Simulation summary

La2Rh3In5 (#36) by r²SCAN -> DOS at EF 0.56 per eV per atom
C11H13ClN2O5S (#2) by r2SCAN+rVV10 -> formation enthalpy -0.24 eV per atom